{"compound": "Cd2SSe", "space_group": "I4_1/amd", "system": "(110) facet, 5.9 Å film", "method": "r²SCAN", "surface energy [J/m²]": 0.80}
{"compound": "FeV2O4", "space_group": "Fd-3m", "system": "Mg substituting for Fe, 1 in 4", "method": "HSE06", "net spin moment of the cell [μB]": 4, "largest spin moment on one atom [μB]": 3.554}
{"compound": "GeSiC3", "space_group": "Cm", "system": "P incorporated on the C sublattice (site 6 of 6), 1 in 18", "method": "r²SCAN", "density of states within about 0.4 eV of the Fermi level [states/eV per atom]": 0.126}
{"compound": "Sn2SbSe4", "space_group": "Fdd2", "method": "r2SCAN+rVV10", "density of states within about 0.4 eV of the Fermi level [states/eV per atom]": 0.308}
{"compound": "ZnMgCu7Ca3", "space_group": "R3m", "method": "GGA-PBEsol", "longitudinal speed of sound in a polycrystal [km/s]": 4.465, "transverse speed of sound in a polycrystal [km/s]": 2.165, "elastic Debye temperature [K]": 284.7}
{"compound": "CoRuMnV", "space_group": "F-43m", "system": "(110) facet, 4.1 Å film", "method": "PBEsol+DMFT", "largest lasting moment of a d shell in the paramagnet [μB]": 3.844, "largest instantaneous moment of a d shell [μB]": 3.950}
{"compound": "SnPd2Sc", "space_group": "P6_3/mmc", "system": "(10-10) facet, 11.6 Å film", "method": "r²SCAN", "surface energy [J/m²]": 1.58}
{"compound": "AuBaO2", "space_group": "R-3m", "system": "(10-10) facet, 10.9 Å film", "method": "SG4", "work function [eV]": 4.34}
{"compound": "NaRbS", "space_group": "P4/nmm", "system": "(100) facet, 9.3 Å film", "method": "PET-OMAD-S (machine-learned potential)", "surface energy [J/m²]": 0.36}
{"compound": "Hf3ZrPd4Cu4In4", "space_group": "P-43m", "method": "PET-MAD-S 1.6 (machine-learned potential)", "volume [Å³ per atom]": 16.9}
{"compound": "NiPd2RuGe2", "space_group": "P4_2/nmc", "method": "PET-OMat-S (machine-learned potential)", "volume [Å³ per atom]": 14.7}
{"compound": "ScSb3Se4Te2", "space_group": "Pm", "method": "HSE06+D3", "volume [Å³ per atom]": 28.2}